First-principles data

Compound; Symmetry; System; Method; Remark; Energy of substitution [eV]
SnMoS4; P-6m2; Ta on the Sn site (Ta_Sn), 1/4 substitution; r2SCAN+rVV10; doubtful: it includes the strain energy of another functional's geometry; -2.5
Ta2W3CN4; P-6m2; S substituting for C, 1 in 4; GGA-PBEsol; -; 0.5